| Formula | Space group | System | Theory | Result |
|---|---|---|---|---|
| LiAgTa2Te6 | C2/m | neutral Te vacancy (next to 2 Li, 3 Ta and 7 Te), 30-atom cell | PBEsol | mean radial displacement of the defect's first coordination shell (positive outward) 0.050 Å; max. displacement of host atoms 0.739 Å |
| O4 Si1 Sn1(0 1 0) surface | Cmmm, No. 65 | 16.1 Å film | LAK | electron affinity 5.1 eV |